At the DFT-PBEsol level, tetragonal In2Sc2Y3N7 in I4/mmm, #139 shows a ΔEf of -1.27 eV atom⁻¹.

According to SevenNet-l3i5 (machine-learned potential), trigonal TlAgGeF6 in P312, #149 has a ΔEf of -2.10 eV atom⁻¹.

According to PET-OMat-S (machine-learned potential), PbGe7 in I-42m has a ΔEf of 0.09 eV atom⁻¹.

According to DFT (LDA), trigonal Al9TiY2 in P-3m1, #164 has a ΔEf of -0.43 eV atom⁻¹.